monoclinic AsSe3Te (P21/m)
functional: HSE06 hybrid DFT
calculated energy band gap: 0.00 eV

monoclinic C6H16Cu2F4N2O6P2 (P21/c)
functional: HSE06 hybrid DFT
calculated energy band gap: 4.62 eV